C2H2(a) → CHC(a) + H(a) on the Mo(110) surface with a preadsorbed oxygen density of 10.7 atoms/nm², 1.12 nm² cell / RPBE//rev-vdW-DF2 (remark: not checked against measurements; the layer rearranges into a lower form than its reference; the layer has a lower arrangement that the search missed) / reaction energy at infinite separation of the adsorbed species 0.66 eV
surface reaction CH3OH(ads) → CH2OH(ads) + H(ads) on Ru(0001) precovered with 1.3 ethylcyclopentadienyl groups per nm², 1.59 nm² cell / optB88-vdW//rev-vdW-DF2 (remark: not checked against measurements) / reaction energy at infinite separation of the adsorbed species -0.07 eV
methylated a-SiO2 (SiOCH model) with 2.8 Si-CH3 and 1.4 OH per nm², reaction O-H* + Ru(acac)2(CO)2 → O-Ru(acac)(CO)2* + Hacac (Ru(acac)2(CO)2 = bis(acetylacetonato)dicarbonylruthenium), 1.45 nm² cell / ωB97M-V//r2SCAN+rVV10 (remark: not checked against measurements; one patch of a glass that a learned potential made; the slab may have a lower form) / adsorbed-product state energy with respect to the isolated reactants -0.79 eV / energy of the separated products relative to the separated reactants 1.16 eV / reaction energy including product desorption, relative to the separated reactants, with the surface annealed 0.82 eV / desorption energy of the gaseous by-product 1.94 eV
amorphous HfO2 with 6.7×10¹⁴ OH/cm², reaction O-H* + SiMe3(NEt2) → O-SiMe3* + HNEt2 (SiMe3(NEt2) = (diethylamino)trimethylsilane), 1.19 nm² cell / ωB97M-V//r2SCAN+rVV10 (remark: not checked against measurements; one patch of a glass that a learned potential made) / adsorbed-product state energy with respect to the isolated reactants -1.44 eV / energy of the separated products relative to the separated reactants -0.77 eV / reaction energy including product desorption, relative to the separated reactants, with the surface annealed -0.86 eV / desorption energy of the gaseous by-product 0.67 eV